First-principles data

Within r2SCAN meta-GGA, an O dangling bond (backed by one Si) with added H near the interface of SiO2 on Si0.75Ge0.25(110) strained to Si (within non-crystalline SiO₂, 5.8 Å from interface no. 1) (remark: one site in one model; a lower structure may be missing; the same calculation in HSE06 missed its lab check) is found to have a binding energy (positive if bound) relative to interstitial H 5.2 Å into the amorphous SiO2 (Fermi level at the VBM of Si0.75Ge0.25) of 3.32 eV, a binding energy (positive if bound) relative to interstitial H 5.2 Å into the amorphous SiO2 (Fermi level at mid-gap of Si0.75Ge0.25) of 3.32 eV and a binding energy (positive if bound) relative to interstitial H 5.2 Å into the amorphous SiO2 (Fermi level at the CBM of Si0.75Ge0.25) of 3.32 eV.
Within HSE06 hybrid DFT, a Si dangling bond (backed by three O) with added H near the interface of SiO2 on Si(110) (4.3 Å into the amorphous SiO2 from interface 2) (remark: one site in one model; a lower structure may be missing; this method missed its lab check) is found to have a binding energy (positive if bound) relative to interstitial H 5.2 Å into the amorphous SiO2 (Fermi level at the VBM of Si) of 1.88 eV, a binding energy (positive if bound) relative to interstitial H 5.2 Å into the amorphous SiO2 (Fermi level at mid-gap of Si) of 3.01 eV and a binding energy (positive if bound) relative to interstitial H 5.2 Å into the amorphous SiO2 (Fermi level at the CBM of Si) of 3.85 eV.